First-principles data

compound, symmetry, system, functional, remark, result, experiment
WTaSi4, "Cmmm, No. 65", "(100) face, 9.2 Å film", PBE, -, E_surf 2.22 J m-2, -
CaHF, "F-43m, No. 216", "Y substituting for Ca, 1 in 8", PBEsol, -, unit-cell edge length a 5.397 angstrom; average distance from the dopant site to its 8 nearest neighbors 2.302 angstrom; relative change in volume per atom -0.061 %, -
ZrN, "P63/mmc, No. 194", "(10-10) face, 8.2 Å film", PET-OMat-S (machine-learned potential), -, E_surf 1.52 J m-2, -
α-Ti, "P63/mmc, No. 194", "(11-20) face, 7.2 Å film", PBEsol, -, work function Φ 3.26 eV, "Ti (P63/mmc): work function = 4.1 eV (polycrystal, preferred literature value)"
Hf5CN4, "R-3m, No. 166", "O substituting for N (site 1 of 2), 8.33% O", PBE, -, density of states N(E) averaged over approximately EF ± 0.4 eV 0.268 states/eV per atom, -
orthorhombic CrB, -, "(001) face, 21.7 Å film", CHGNet 0.3.0 (machine-learned potential), -, E_surf 2.23 J m-2, -
TaZrN, "P31m, No. 157", -, PBE, doubtful: it includes the strain energy of another functional's geometry, E_form -1.09 eV atom⁻¹, -
ilmenite MgSnO3, -, "(11-20) face, 5.3 Å film", revPBE+D3(BJ), -, calculated Eg 2.05 eV, "MgSnO3 (phase not stated): optical gap = 3.38 eV (film, direct allowed, spray-deposited from 1:1 Mg:Sn solution, annealed at 500 C, Tauc plot)"
Na2LiRh3O6, "C2/m, No. 12", -, r²SCAN, -, shortest interatomic distance d_min 2.056 angstrom, -
ZrO2, "Pca21, No. 29", "(100) face, 13.3 Å film", PBEsol, -, E_vac − E_CBM 3.65 eV, ZrO2 (phase not stated): electron affinity = 2.07 eV
TiSn3O8, "P3m1, No. 156", -, rigid-ion Morse (force field), -, mean atomic volume 27.5 Å3/atom, -
SnSiO4, Cmmm, "(010) surface, 12.9 Å film", HSE06@PBE, -, calculated lowest direct bandgap 3.352 eV, -
CuPt-ordered InGaP2, R3m, "(11-20) surface, 4.1 Å film", HSE06@PBE, -, E_vac − E_CBM 3.35 eV, -
FeSbO4, I41md, "(110) surface, 9.4 Å film", PBE, -, avg. NN distance rNN 1.917 angstrom; slab thickness between the outermost nuclei 9.011 angstrom; shortest interatomic distance d_min 1.827 angstrom, -
InSn, "P4/mmm, No. 123", -, revPBE, doubtful: the cell and its end members may not have kept one structure, alloy formation energy referenced to the I4/mmm phases of indium and tin 3.161 meV/atom, -
Rh2P, "Fm-3m, No. 225", "(111) face, 15.8 Å film", PET-OMAD-S (machine-learned potential), -, E_surf 1.93 J m-2, -